1. beta-Si3N4 (0001) (clean surface), surface Si atom (bonded to 3 N, and to C of the adsorbate; 0.2 Å below the adsorbate-free surface's top heavy atom) beside reacted SiMe2(NMe2)2 (split into C6H17N2Si (on N and Si) and H (on N)), adsorbate coverage of 0.67 per nm²: r2SCAN on r2SCAN+rVV10 geometries (remark: the surface is metastable, as it has a lower form; other products may be lower) Bader charge of Si (ground state) 2.96 e, Bader charge of Si (with the core hole, counting its charge) 2.59 e
2. Si(100)-(2×1) with one NH2 and one H coadsorbed on each dimer in a non-alternating arrangement along the row, surface Si atom (bonded to H and Si, and to 2 O of the adsorbate; 0.8 Å below the adsorbate-free surface's top heavy atom) beside reacted RuO4 (split into ORu (on Si) and 3 × O (on Si)), adsorbate coverage of 0.85 per nm²: r2SCAN on r2SCAN+rVV10 geometries (remark: other products may be lower) Bader charge of Si (ground state) 2.26 e, Bader charge of Si (with the core hole, counting its charge) 1.75 e
3. (100)-oriented Si0.5Ge0.5 in the 2×1 dimer reconstruction with one chemisorbed Cl at every dimer atom, surface Si atom (bonded to Si and 2 Ge, and to C of the adsorbate; 2.0 Å below the adsorbate-free surface's top heavy atom) beside reacted AlMe2Cl (split into CH3AlCl2 (with Cl from the slab, on Cl) and CH3 (on Si)), adsorbate coverage of 0.82 per nm²: r2SCAN on r2SCAN+rVV10 geometries (remark: one random arrangement of the alloy; other products may be lower) Bader charge of Si (ground state) 1.10 e, Bader charge of Si (with the core hole, counting its charge) -0.20 e